We ran LDA on ordered In0.75Ga0.25Lu (P4/mmm) and found that its reflectance at 589 nm is 57.48 %, its n at 589 nm is 3.056, its optical extinction coefficient at a wavelength of 589 nm is 3.507, its n at 193 nm is 0.883 and its optical extinction coefficient at a wavelength of 193 nm is 2.303.

When HgLi2SiSe4 (Aem2) is calculated with PBEsol+D3(BJ) (remark: doubtful: it includes the strain energy of another functional's geometry), the ΔE relative to the I-42m configuration is 13.18 meV atom⁻¹.

We ran vdW-DF on HgMgS2 (R3m) (remark: without LO-TO splitting) and found that its highest-frequency Γ mode without LO–TO splitting is 318 1/cm.

When Pd3Si4 (R-3m) is calculated with MACE-MPA-0 (machine-learned potential), the lowest zone-center optical phonon frequency (negative if imaginary) is 60.30 1/cm.

When WMo3S4Te4 (P-6m2) (+2.25% shear strain between [11-20] and [1-100]) is calculated with r²SCAN+D3(BJ), the calculated E_gap is 0.00 eV.

When NiPt2Ti3Si3 (P3m1) is calculated with LAK, the electron effective mass m* is 2.12 m_e.

We ran r2SCAN on MgSbAlTe4 (I-4) and found that its enthalpy of formation is -0.43 eV per atom.

When AlSiO3 (P-31m) is calculated with r2SCAN, the volume is 10.7 Å³ per atom.

We ran HSE06 on IrNiCu2Ag3 (Cm) and found that its calculated E_gap is 0.00 eV.

When Ba3Ge2Si2 (Immm) (at 4.5 GPa) is calculated with r2SCAN, the D(E) averaged from about 0.2 eV below to about 0.2 eV above E_F is 0.471 states/eV per atom.

We ran BLYP on ordered Ba0.5Sr0.5Co2O4 (P-3) (uniaxial strain ε = -3% along [0001]) and found that its net magnetization is 0.00 Bohr magnetons per atom.

When MnFe2PtPd2 (P2/m) is calculated with PBEsol+DMFT (remark: not the ground state), the largest lasting magnetic moment of any d shell in the paramagnetic regime is 3.821 μB and the largest instantaneous d-electron local moment is 3.936 μB.